* TlIn3 in P4/mmm: r²SCAN net magnetic moment 0.00 μB per atom
* trigonal ordered InSe0.5S0.5 in P3m1: r²SCAN calculated Kane energy of the transition across the least direct gap 2.72 eV
* Pb2P2Se6 in P21/c: derived from AMSET without the carriers' screening of phonons (r²SCAN's bands fitted to HSE06's, with spin-orbit coupling), and from the phonons' Boltzmann equation (r²SCAN+rVV10) peak figure of merit with holes at 600 K for the lattice scaled from 300 K 0.69
* rhombohedral BiAlO3 in R3c: HSE calculated least direct gap 4.14 eV